compound	space group	case	functional	density of states N(E) averaged over approximately E$_{F}$ ± 0.4 eV [states/eV per atom]
1T-niobium disulfide	-	-	LDA	0.536
1T'-tantalum ditelluride	C2/m, monoclinic	neutral O at an interstitial site ($\mathrm{O_{i}}$), 27-site supercell	PBE+D3(BJ)	0.381